DFT results

r²SCAN-D4//ωB97X-D3(BJ) predicts that the gas-phase ion-pair formation e⁻ + Mo(PhEt)(CO) → Mo(CO)⁻ + PhEt⁺ + e⁻ (PhEt: ethylbenzene) (remark: not checked against measurements; the double hybrid and the other functionals disagree; a ground state's spin is unsure) has a thermochemical reaction threshold ΔE(0 K) of 10.24 eV.
r²SCAN-D4//ωB97X-D3(BJ) gives the GeCl2(NSi2H6) + Cl⁻ channel of DEA to gaseous GeCl3(NSi2H6) (remark: not checked against measurements) a thermochemical reaction threshold ΔE(0 K) of 0.22 eV.